Simulation summary

Cu3Sn (311) in Pm-3m, slab thickness = 10.3 Å by r2SCAN → surface energy 1.08 J/m^2
TaNb7 in I4/mmm by LDA → density of states within about 0.4 eV of the Fermi energy 1.425 states/eV per atom
Hf3Fe8Ga in Cm by r2SCAN+rVV10 → density of states within about 0.4 eV of the Fermi energy 0.605 states/eV per atom, spin polarization near E_F -18.18 %, maximum spin magnetic moment on a single atom 2.421 μB
Sc5O2 in P-1, vanadium substitutional on Sc (site 3 of 3), site fraction 1/20 by MS-B86bl → density of states within about 0.4 eV of the Fermi energy 0.923 states/eV per atom
rutile RuO2, Br substitutional on O, site fraction 1/16 by TPSS (remark: doubtful: it includes the strain energy of another functional's geometry) → energy of substitution 3.90 eV
Cr3Ni3C2N2 in Cm by SevenNet-0 (machine-learned potential) → maximum phonon frequency at Γ (simulation cell) 640.3 cm^-1
RuCoNi in Pmm2, (010) surface, 12.5 Å film by PBEsol → density of states within about 0.2 eV of the Fermi energy 1.427 states/eV per atom, spin polarization near E_F -28.89 %, maximum spin magnetic moment on a single atom 1.619 μB
Sc7BiTe2Se2 in P1, far configuration by optB86b-vdW → density of states within about 0.4 eV of the Fermi energy 0.903 states/eV per atom